{"formula": "PbHfSiO5", "sg": "C2/c, No. 15", "case": "+1.5% biaxial strain parallel to (100)", "xc": "M11", "calculated smallest direct gap [eV]": 10.21}
{"formula": "CdZn3Se2Te2", "sg": "Pmm2, No. 25", "xc": "HSE06", "calculated smallest direct gap [eV]": 1.766}
{"formula": "HfZrTi2O8", "sg": "P422, No. 89", "xc": "HSE06", "calculated smallest direct gap [eV]": 4.741}
{"formula": "LiCuBi2O2S2", "sg": "P-4m2, No. 115", "xc": "HSE06+D3(BJ)", "calculated smallest direct gap [eV]": 1.764, "hole mass (harmonic mean over directions) [m_e]": 0.873, "median energy of the optical transitions [eV]": 5.804}
{"formula": "carbon dioxide", "sg": "C2/c, No. 15", "case": "pressure: 6 GPa", "xc": "LDA", "calculated smallest direct gap [eV]": 6.767}
{"formula": "HfSiC2", "sg": "P3m1, No. 156", "xc": "HSE06@PBE", "calculated smallest direct gap [eV]": 1.633}
{"formula": "PbHg2ZnS4", "sg": "R3m, No. 160", "xc": "HSE06", "calculated smallest direct gap [eV]": 1.349}
{"formula": "CdGa4P4Se", "sg": "R3m, No. 160", "xc": "HSE06", "calculated smallest direct gap [eV]": 2.176}
{"formula": "C7H4BrNO", "sg": "P21", "case": "at 4 GPa", "xc": "HSE06+D3", "calculated smallest direct gap [eV]": 3.472}
{"formula": "B2Al3N4P", "sg": "I-4m2, No. 119", "xc": "HSE06", "calculated smallest direct gap [eV]": 2.151}
{"formula": "AgAlO2", "sg": "P63/mmc", "case": "+2.25% shear strain between [0001] and [11-20]", "xc": "r²SCAN0", "calculated smallest direct gap [eV]": 5.276}
{"formula": "CaSnTeO6", "sg": "P312", "case": "+3% uniaxial strain along [1-100], other dimensions held", "xc": "HSE06", "calculated smallest direct gap [eV]": 4.599, "hole mass (harmonic mean over directions) [m_e]": 3.721, "energy relative to the unstrained cell [meV/atom]": 8.655, "uniaxial stress, positive in tension [GPa]": 7.214}